DFT results

r²SCAN+rVV10 run on C8H10N2O2 in P2_1, no. 4 finished: electron density of states mass = 15 m_e, effective density of conduction states at 300 K = 1.5e+21 per cm³, distance to the next conduction band = 0.00 eV, hole mass = 6.1 m_e, hole density of states mass = 5.5 m_e, effective density of valence states at 300 K = 3.2e+20 per cm³
r²SCAN+rVV10 run on TiF4 in Pnma finished: electron density of states mass = 12 m_e, effective density of conduction states at 300 K = 1e+21 per cm³, distance to the next conduction band = 0.00 eV, hole mass = 46 m_e, hole density of states mass = 22 m_e, effective density of valence states at 300 K = 2.6e+21 per cm³
r²SCAN+rVV10 run on ordered Rb0.5Na0.5AlBr4 in R-3, no. 148 finished: electron density of states mass = 0.36 m_e, effective density of conduction states at 300 K = 5.4e+18 per cm³, distance to the next conduction band = 1.08 eV, hole mass = 8.7 m_e, hole density of states mass = 17 m_e, effective density of valence states at 300 K = 1.7e+21 per cm³
DFT-r2SCAN run on type-IV clathrate elemental silicon finished: electron density of states mass = 0.51 m_e, effective density of conduction states at 300 K = 9.1e+18 per cm³, distance to the next conduction band = 0.28 eV, hole mass = 0.44 m_e, hole density of states mass = 0.70 m_e, effective density of valence states at 300 K = 1.5e+19 per cm³; vs measured: Si (phase not stated): hole mass 0.16 m_e (lowest hole mass)
r²SCAN+rVV10 run on Bi3 Ca5 H1 in P6_3/mcm, no. 193 finished: electron density of states mass = 3.6 m_e, effective density of conduction states at 300 K = 1.7e+20 per cm³, distance to the next conduction band = 0.00 eV, hole mass = 0.14 m_e, hole density of states mass = 0.14 m_e, effective density of valence states at 300 K = 1.3e+18 per cm³
r²SCAN+U run on B1 Mg1 O4 Ti1 in P2_1/c, no. 14 finished: electron density of states mass = 11 m_e, effective density of conduction states at 300 K = 8.8e+20 per cm³, distance to the next conduction band of its spin = 0.00 eV, hole density of states mass = 25 m_e, effective density of valence states at 300 K = 3.2e+21 per cm³, distance to the next valence band of its spin = 0.00 eV
r²SCAN+rVV10 run on K5 Te3 in I4/m, no. 87 finished: electron density of states mass = 3.0 m_e, effective density of conduction states at 300 K = 1.3e+20 per cm³, distance to the next conduction band = 3.37 eV, hole mass = 4.3 m_e, hole density of states mass = 3.9 m_e, effective density of valence states at 300 K = 1.9e+20 per cm³
r²SCAN+rVV10 run on C9H10ClNO3 in Cc finished: electron density of states mass = 3.5 m_e, effective density of conduction states at 300 K = 1.6e+20 per cm³, distance to the next conduction band = 0.09 eV, hole mass = 5.9 m_e, hole density of states mass = 7.1 m_e, effective density of valence states at 300 K = 4.7e+20 per cm³
DFT-r2SCAN run on B6 Ba7 O18 Pt1 in R-3, no. 148 finished: electron density of states mass = 32 m_e, effective density of conduction states at 300 K = 4.5e+21 per cm³, distance to the next conduction band = 0.00 eV, hole mass = 15 m_e, hole density of states mass = 19 m_e, effective density of valence states at 300 K = 2e+21 per cm³
DFT-r2SCAN run on ordered Zr0.5Ti0.5O2 in P2_1/c, no. 14 finished: electron density of states mass = 1.6 m_e, effective density of conduction states at 300 K = 5.1e+19 per cm³, distance to the next conduction band = 0.13 eV, hole mass = 2.4 m_e, hole density of states mass = 2.5 m_e, effective density of valence states at 300 K = 9.6e+19 per cm³
r²SCAN+rVV10 run on C13H10Br2N2O in P21212 finished: electron density of states mass = 6.5 m_e, effective density of conduction states at 300 K = 4.2e+20 per cm³, distance to the next conduction band = 0.00 eV, hole mass = 5.2 m_e, hole density of states mass = 4.4 m_e, effective density of valence states at 300 K = 2.3e+20 per cm³
r²SCAN+U run on Rb3Cd2NiF9 in P-3m1 finished: electron density of states mass = 0.48 m_e, effective density of conduction states at 300 K = 8.3e+18 per cm³, distance to the next conduction band of its spin = 0.88 eV, hole mass = 3.2 m_e, hole density of states mass = 8.4 m_e, effective density of valence states at 300 K = 6.1e+20 per cm³
r²SCAN+rVV10 run on Ag1 Al1 Te4 Zn2 in I-42m, no. 121 finished: electron density of states mass = 0.13 m_e, effective density of conduction states at 300 K = 1.2e+18 per cm³, distance to the next conduction band = 0.72 eV, hole mass = 0.57 m_e, hole density of states mass = 0.79 m_e, effective density of valence states at 300 K = 1.8e+19 per cm³
DFT-r2SCAN run on Rb3NpO4(OH)2·H2O in P2_1/c, no. 14 finished: electron density of states mass = 44 m_e, effective density of conduction states at 300 K = 7.2e+21 per cm³, distance to the next conduction band = 0.00 eV, hole mass = 16 m_e, hole density of states mass = 12 m_e, effective density of valence states at 300 K = 1.1e+21 per cm³
DFT-r2SCAN run on Ba1 Co2 P2 in P3_221, no. 154 finished: electron density of states mass = 3.5 m_e, effective density of conduction states at 300 K = 1.6e+20 per cm³, distance to the next conduction band = 0.00 eV, hole mass = 1.2 m_e, hole density of states mass = 4.1 m_e, effective density of valence states at 300 K = 2.1e+20 per cm³
DFT-r2SCAN run on Bi6MgO8(SO4)2 in C2 finished: electron density of states mass = 0.80 m_e, effective density of conduction states at 300 K = 1.8e+19 per cm³, distance to the next conduction band = 0.55 eV, hole mass = 6.0 m_e, hole density of states mass = 8.5 m_e, effective density of valence states at 300 K = 6.2e+20 per cm³
r²SCAN+rVV10 run on C19H20O4 in P1 finished: electron density of states mass = 16 m_e, effective density of conduction states at 300 K = 1.6e+21 per cm³, distance to the next conduction band = 0.05 eV, hole mass = 11 m_e, hole density of states mass = 10 m_e, effective density of valence states at 300 K = 8.3e+20 per cm³
r²SCAN+rVV10 run on Cs1 K1 S3 Zr1 in C2/c, no. 15 finished: electron density of states mass = 3.4 m_e, effective density of conduction states at 300 K = 1.6e+20 per cm³, distance to the next conduction band = 0.29 eV, hole mass = 1.7 m_e, hole density of states mass = 3.3 m_e, effective density of valence states at 300 K = 1.5e+20 per cm³
DFT-r2SCAN run on Eu1 Hf1 O6 Ra1 Zr1 in F-43m, no. 216 finished: electron density of states mass = 0.81 m_e, effective density of conduction states at 300 K = 1.8e+19 per cm³, distance to the next conduction band of its spin = 0.00 eV, distance to the conduction bottom of the other spin = 0.11 eV, hole mass = 31 m_e, hole density of states mass = 28 m_e
r²SCAN+U+rVV10 run on C2H18MnN2O12S2 in P-1, no. 2 finished: electron density of states mass = 0.52 m_e, effective density of conduction states at 300 K = 9.5e+18 per cm³, distance to the next conduction band of its spin = 1.76 eV, distance to the conduction bottom of the other spin = 0.14 eV, hole mass = 36 m_e, hole density of states mass = 11 m_e
r²SCAN+rVV10 run on C23H16O in P-1, no. 2 finished: electron density of states mass = 14 m_e, effective density of conduction states at 300 K = 1.2e+21 per cm³, distance to the next conduction band = 0.10 eV, hole mass = 11 m_e, hole density of states mass = 8.3 m_e, effective density of valence states at 300 K = 6e+20 per cm³
DFT-r2SCAN run on Be1 Cs1 Mn1 S3 in Cmcm, no. 63 finished: electron density of states mass = 6.3 m_e, effective density of conduction states at 300 K = 4e+20 per cm³, distance to the next conduction band of its spin = 0.00 eV, hole mass = 1.3 m_e, hole density of states mass = 4.1 m_e, effective density of valence states at 300 K = 2.1e+20 per cm³
r²SCAN+rVV10 run on C15H12ClN3O4 in Cc, no. 9 finished: electron density of states mass = 12 m_e, effective density of conduction states at 300 K = 1.1e+21 per cm³, distance to the next conduction band = 0.00 eV, hole density of states mass = 21 m_e, effective density of valence states at 300 K = 2.5e+21 per cm³, distance to the next valence band = 0.00 eV
DFT-r2SCAN run on Cu2 S1 Se2 Zr1 in C2/m, no. 12 finished: electron density of states mass = 0.90 m_e, effective density of conduction states at 300 K = 2.1e+19 per cm³, distance to the next conduction band = 0.52 eV, hole mass = 0.67 m_e, hole density of states mass = 0.80 m_e, effective density of valence states at 300 K = 1.8e+19 per cm³